Simulation summary

At the GGA-PBEsol level, Hf$_2$MnAs$_2$ (space group Cm, monoclinic) shows a density of states within about 0.4 eV of the Fermi level of 0.610 states/eV per atom, a spin polarisation near the Fermi level of 1.70 %, a largest spin moment on one atom of 2.352 μB and an energy of mixing from Mn3As2 and Hf3As2 in the C2/m structure of -73.99 meV/atom.
At the GGA-PBEsol level, a neutral Mg interstitial in Mg7La (space group P4/mmm) (under +2% of biaxial strain in the (001) plane, 64-atom cell) shows a density of states within about 0.4 eV of the Fermi level of 0.524 states/eV per atom.
At the vdW-DF-cx level, the $\mathrm{Sb_{As}}$ defect (site 3 of 5) in Zr$_4$As$_5$P$_3$ (space group Pm, monoclinic) (dopant: Sb, 20%) shows a density of states within about 0.4 eV of the Fermi level of 0.197 states/eV per atom.
According to DFT-LDA, TiCoNiSi6 (space group P3m1) has a density of states within about 0.4 eV of the Fermi level of 0.285 states/eV per atom.
According to RPBE+SOC, MnP-type NiSi (space group Pnma) has a density of states within about 0.4 eV of the Fermi level of 0.267 states/eV per atom.
According to GGA-PBE, Mg$_2$AlIn (space group P2/m, monoclinic) has a density of states within about 0.4 eV of the Fermi level of 0.394 states/eV per atom.
At the GGA-PBEsol level, NbSiP (space group P4/nmm) shows a density of states within about 0.4 eV of the Fermi level of 0.224 states/eV per atom.
At the GGA-PBE level, the $\mathrm{In_{Sn}}$ defect in orthorhombic Ag$_3$Sn (dopant: In, 25%) shows a density of states within about 0.4 eV of the Fermi level of 0.271 states/eV per atom.
At the DFT-LDA level, SiSn (space group P3m1, trigonal) shows a density of states within about 0.4 eV of the Fermi level of 0.166 states/eV per atom.
At the r²SCAN level, a neutral N interstitial in Ag2Al5 (space group R-3m) (28-atom cell) shows a density of states within about 0.4 eV of the Fermi level of 0.315 states/eV per atom.
At the GGA-PBE level, HfZr$_4$N$_5$ (space group R$\bar{3}$m, rhombohedral) shows a density of states within about 0.4 eV of the Fermi level of 0.312 states/eV per atom.
According to r²SCAN, Li$_{15}$Si$_4$ (space group I$\bar{4}$3d, cubic) (remark: doubtful) has a density of states within about 0.4 eV of the Fermi level of 0.224 states/eV per atom.
At the PBE+D3(BJ) level, the $\mathrm{S_{Mo}}$ (q = 0) defect in ZrMoS$_4$ (space group P$\bar{6}$m2, hexagonal) (supercell of 54 atoms) shows a density of states within about 0.4 eV of the Fermi level of 0.301 states/eV per atom.
According to r²SCAN, the $\mathrm{Si_{Ti}}$ (q = 0) defect in TiMoSi$_2$ (space group Pmn2$_1$, orthorhombic) (supercell of 32 atoms) has a density of states within about 0.4 eV of the Fermi level of 0.519 states/eV per atom.
According to AM05, the $\mathrm{Se_{S}}$ defect (next to 1 Cu) in SrCuOS (space group Pm, monoclinic) (1/8 substitution) (remark: doubtful) has a density of states within about 0.4 eV of the Fermi level of 0.331 states/eV per atom.
According to GFN1-xTB (tight binding), the $\mathrm{V_{Nb}}$ (q = 0) defect in lacunar spinel GaNb$_4$Se$_8$ (supercell of 26 atoms) has a density of states within about 0.4 eV of the Fermi level of 0.958 states/eV per atom.